First-principles data

Q: What does r2SCAN meta-GGA give for tetragonal TiCr2Co9 intermetallic [P4/mmm]?
A: The density of states within about 0.4 eV of the Fermi level is 1.036 states/eV per atom, the shear modulus (Hill average) is 166.0 GPa, the Young's modulus (Hill average) is 413.9 GPa, the elastic constant C11 is 431.8 GPa, the elastic constant C12 is 192.9 GPa and the elastic constant C13 is 193.8 GPa.

Q: What does SevenNet-l3i5 (machine-learned potential) give for monoclinic lanthanum scandium gallium oxide (La2ScGaO6) [C2/m]?
A: The lowest optical phonon at the zone centre (negative if imaginary) is 82.63 cm⁻¹.

Q: What does r2SCAN meta-GGA give for trigonal ZrHf2SiC4 [P3m1] (P3m1 order with 10% unlike pairs)?
A: The volume is 14.6 Å³/atom.

Q: What does r²SCAN+D4 give for cubic BeO2 (beryllium peroxide) [Pa-3]?
A: The volume is 6.5 Å³/atom.

Task: estimate the r2SCAN meta-GGA result for Ir5CoAl4 [P4/mmm].
Answer: net magnetic moment 0.30 μB/atom

Q: What does MACE-MPA-0 (machine-learned potential) give for tetragonal HfCo2Ni2Al3 intermetallic [P-4m2]?
A: The formation energy is -0.57 eV/atom.

Task: estimate the DFT (PBEsol) result for orthorhombic cesium thallium palladium selenide (CsTlPdSe2) [Imm2].
Answer: volume 29.1 Å³/atom

Task: estimate the TPSS result for orthorhombic Y4PtAl3 intermetallic [Pmm2] (-3% biaxial strain in the (010) plane).
Answer: density of states within about 0.2 eV of the Fermi level 0.836 states/eV per atom

Q: What does r2SCAN meta-GGA give for Hf2W2C3 [C2/m]?
A: The density is 14.27 g/cm³, the mean distance to the nearest neighbour is 2.140 Å, the lattice constant a is 10.72 Å, the lattice constant b is 3.166 Å, the lattice constant c is 5.420 Å and the β of the conventional cell is 105.7 °.

Task: estimate the vdW-DF-C09 result for C10HgMn2O10 [P-1] (+4.5% biaxial strain in the (010) plane).
Answer: calculated smallest direct gap 3.020 eV

Task: estimate the PBEsol+SOC result for cubic MnCo intermetallic [Pm-3m] (+3% uniaxial strain along [001]).
Answer: density of states within about 0.2 eV of the Fermi level 0.917 states/eV per atom, largest spin moment on one atom 2.750 μB and largest orbital moment on one atom, in size 0.041 μB

Q: What does mBEEF give for tetragonal lanthanum copper arsenide (LaCu6As2) [P4/mmm] (remark: doubtful: it includes the strain energy of another functional's geometry)?
A: The formation energy is -0.39 eV/atom.

Task: estimate the rVV10 result for tetragonal SrSb4O6Br2 [I4/mmm].
Answer: volume 18.6 Å³/atom

Task: estimate the DFT (PBEsol) result for cubic UFe4Al intermetallic [F-43m] (remark: doubtful).
Answer: density of states within about 0.2 eV of the Fermi level 1.737 states/eV per atom, spin polarisation near the Fermi level -57.19 % and largest spin moment on one atom 1.397 μB

Q: What does r²SCAN+rVV10 give for monoclinic gold thallium chloride (AuTlCl4) [C2/m] (remark: doubtful)?
A: The hole mass (harmonic mean over directions) is 1.631 m_e.

Task: estimate the r²SCAN+rVV10 result for rhombohedral HfSn2GeO6 [R3] (on the lattice of Sn2HfSiO6).
Answer: mean distance to the nearest neighbour 1.957 Å and mean distance from the Ge site to its 6 nearest neighbours 1.896 Å

Q: What does r²SCAN+D3(BJ) give for orthorhombic Mg8SeTe7 [Fmm2]?
A: The hole mass (harmonic mean over directions) is 0.767 m_e.

Task: estimate the rMS-RPBEl result for CeRhNiSnSb [P4/nmm].
Answer: density of states within about 0.2 eV of the Fermi level 1.498 states/eV per atom, spin polarisation near the Fermi level 64.17 % and largest spin moment on one atom 0.690 μB

Task: estimate the DFT (PBEsol) result for NaIn3As2Se2 [P-4m2] (on the lattice of CuIn3As2Se2).
Answer: mean electron effective mass 0.06 m_e

Q: What does r²SCAN+D4 give for monoclinic C12H10O2 [P2_1/c]?
A: The formation energy is -0.01 eV/atom.

Q: What does DFT-LDA give for CaFeCoC2 [I-4m2]?
A: The density of states within about 0.2 eV of the Fermi level is 0.402 states/eV per atom.

Task: estimate the r²SCAN+rVV10 result for rhombohedral manganese chromium iron silicide (Mn3Cr5Fe3Si5) [R3m] (+3% biaxial strain in the (0001) plane, other dimensions held) (remark: doubtful).
Answer: spin polarisation near the Fermi level 28.11 % and largest spin moment on one atom 3.143 μB

Task: estimate the r2SCAN meta-GGA result for Ta3N5 [Cmcm] (+3% uniaxial strain along [100]).
Answer: mean electron effective mass 0.45 m_e

Task: estimate the SevenNet-0 (machine-learned potential) result for cubic FeIr2Ga intermetallic [Fm-3m] (at 6 GPa).
Answer: elastic constant C11 197.3 GPa, elastic constant C12 252.6 GPa and elastic constant C44 -6.24 GPa

Task: estimate the SevenNet-l3i5+D3(BJ) (machine-learned potential) result for La6IrO12 [R-3].
Answer: shear modulus (Hill average) 44.73 GPa, Young's modulus (Hill average) 119.4 GPa, elastic constant C11 177.6 GPa, elastic constant C12 95.58 GPa, elastic constant C13 84.21 GPa and elastic constant C33 198.7 GPa

Q: What does TM give for tetragonal Ti3TaRu3Co intermetallic [P4mm] (remark: doubtful: it includes the strain energy of another functional's geometry)?
A: The formation energy is -0.59 eV/atom.

Q: What does DFT-LDA give for triclinic C9H4Cl3IO [P-1] (at 6 GPa)?
A: The hole mass (harmonic mean over directions) is 2.009 m_e.

Q: What does r2SCAN meta-GGA give for ZrNbPt12Sb2 [I4/mmm]?
A: The bulk modulus is 219 GPa.

Q: What does PBEsol+D3(BJ) give for monoclinic SrHg2InBi intermetallic [C2/m] (remark: doubtful)?
A: The density of states within about 0.2 eV of the Fermi level is 0.241 states/eV per atom.

Q: What does LDA (VWN) give for orthorhombic tin telluride (SnTe3) [Cmcm] (remark: doubtful: it includes the strain energy of another functional's geometry)?
A: The energy relative to the P4/nmm structure is 30.36 meV/atom.

Q: What does DFT (PBEsol) give for monoclinic gold thallium iodide (AuTlI4) [C2/m] (at 1 GPa)?
A: The volume is 36.0 Å³/atom.

Task: estimate the rev-vdW-DF2 result for Ga5Al3Se7S [P3m1] (at 1 GPa).
Answer: mean electron effective mass 0.19 m_e